First-principles data

formula & symmetry & system & method & remark & WF [eV] \\
\hline
WGeSi & I4mm, tetragonal & (110) facet, t_film = 7.0 Å & GGA-PBE & - & 4.4 \\
RuO2 & - & (100)-oriented slab, slab thickness of about 9 Å & DFT-LDA & - & 6.0 \\
ZrTaS2Se2 & Pm, monoclinic & two-dimensional structure, 2 monolayers & r²SCAN+rVV10 & doubtful & 5.2 \\
Li2Sn5 & P4/mbm, tetragonal & (100) facet, t_film = 10.2 Å & r²SCAN & - & 3.9 \\